Computed values

Calculations on the reaction [C2H3O2]* + AlMe2(OiPr) → Me* + [C2H3O2]AlMe(OiPr) (AlMe2(OiPr) = isopropoxodimethylaluminium) at a full inhibitor layer of acetic acid (bound by AcOH + OH* → C2H3O2* + H2O; 3.4 per nm²), less one molecule per cell, on a-SiO2 with a surface OH coverage of 4.1 per nm² (1.45 nm² periodic slab, gas held at 10 Pa) with transition-state theory on optB88-vdW//r2SCAN+rVV10 (remark: not checked against measurements; a higher saddle may lie on the way; an unconfirmed saddle; one patch of a glass that a learned potential made; the slab has a lower form; with estimated vibrations) yield a log10 of the rate constant from the adsorbed state in s⁻¹ at 250 °C of -1.9.
With transition-state theory on ωB97M-V//r2SCAN+rVV10, we obtain for the reaction O-[C3H9Si]* + Hf(NMe2)4 → O-Hf(NMe2)3* + [C3H9Si]NMe2 (Hf(NMe2)4 = tetrakis(dimethylamido)hafnium) at a full inhibitor layer of (dimethylamino)trimethylsilane (bound by SiMe3(NMe2) + H* → SiC3H9* + C2H7N; 2.5 per nm²) on a-HfO2 with a surface OH coverage of 6.7 per nm² (1.19 nm² periodic slab, gas held at 10 Pa) (remark: not checked against measurements; an unconfirmed saddle; one patch of a glass that a learned potential made; other bonds change too; with estimated vibrations) a log10 of the rate constant from the adsorbed state in s⁻¹ at 250 °C of -6.8.
With transition-state theory on optB88-vdW//r2SCAN+rVV10, we obtain for the reaction Ta(NMe2)5 → Ta(NMe2)4* + NMe2* (Ta(NMe2)5 = pentakis(dimethylamido)tantalum) at a full inhibitor layer of butanethiol (bound by BuSH → C4H9S* + ½ H2; 5.7 per nm²) on clean Ru(0001) surface (1.57 nm² periodic slab, gas held at 10 Pa) (remark: not checked against measurements; a surface atom is drawn up, over an unknown barrier; from a constrained structure, not a true saddle; the top may be a constrained point on the way into the layer; with estimated vibrations) a log10 of the rate constant from the adsorbed state in s⁻¹ at 250 °C of -53.2.
Calculations on the reaction Mo(CO)6 → MoC6O6(NH2)* (in which the surface's Si-N bond parts, with what it took from the surface in brackets) at a full inhibitor layer of butyltrihydroxysilane (bound by Si(nBu)(OH)3 + NH2* → SiC4H11O3* + NH3; 3.4 per nm²), less one molecule per cell, on amorphous Si3N4 with 4.3 NH2 and 4.3 NH per 100 Å² of surface (1.16 nm² periodic slab, gas held at 10 Pa) with transition-state theory on HSE06-D3(BJ)//r2SCAN+rVV10 (remark: not checked against measurements; its edge-sharing tetrahedra may be unusually reactive; one patch of a glass that a learned potential made; the reference layer relaxed to a lower form; the slab has a lower form; with estimated vibrations) yield a log10 of the rate constant from the adsorbed state in s⁻¹ at 250 °C of -9.0.
With transition-state theory on ωB97M-V//r2SCAN+rVV10, we obtain for the reaction C3H9Si* + H2 → C3H10Si + H* at a full inhibitor layer of chlorotrimethylsilane (bound by SiMe3Cl + H* → SiC3H9* + HCl; 2.7 per nm²) on a-Al2O3 with a surface OH coverage of 7.2 per nm² (1.11 nm² periodic slab, gas held at 10 Pa) (remark: r2SCAN+rVV10 missed its lab check on layers' densities and losses; one patch of a glass that a learned potential made; the slab has a lower form; with estimated vibrations) a log10 of the rate constant from the adsorbed state in s⁻¹ at 250 °C of -12.0.